Simulation summary

TlBeCl3 (C2/m) / hybrid DFT (HSE06) / calculated lowest direct bandgap: 4.93 eV / calculated band gap including spin-orbit coupling: 4.59 eV / calculated minimum vertical band gap in the presence of SOC: 4.59 eV
AlRu5Nb2Si2 (#127) / DFT (r2SCAN) / Nb 4d contribution to N(EF) in states per eV per Nb atom: 0.55 / Ru 4d contribution to N(EF) in states per eV per Ru atom: 0.25 / Al 3p contribution to N(EF) in states per eV per Al atom: 0.043 / Si 3p contribution to N(EF) in states per eV per Si atom: 0.056
Ba2SmBiO6 (R-3) / DFT (r2SCAN) / mean atomic volume: 16.4 Å3/atom
IrPd3Na3O8 (#12) / DFT (r2SCAN) / mean net atomic charge of Na from Bader analysis: 0.88 e / mean net atomic charge of Pd from Bader analysis: 1.08 e / mean net atomic charge of Ir from Bader analysis: 1.96 e / mean net atomic charge of O from Bader analysis: -0.98 e
AlZnYCa (#99) / DFT (r2SCAN) / mean atomic volume: 24.0 Å3/atom
RuY2 (#189) / DFT (r2SCAN) / mean atomic volume: 23.9 Å3/atom
CsAg2MoBr8 (P-1) / r2SCAN+U+rVV10 / hole effective mass mh* at 9° from [100]: 1.5 m0 / effective mass of holes at 15° to the b-axis: 3.0 m0 / effective hole mass along a direction tilted 11° from the normal to the a–b plane: 15 m0
CmClF2 (#63) / DFT (r2SCAN) / energy above the ground-state hull: 0.0 meV per atom / cohesive energy: 5.41 eV/atom / mass density: 7.72 g/cm³ / net magnetic moment: 7 μB per formula unit / formation enthalpy with spin-orbit coupling: -3.675 eV/atom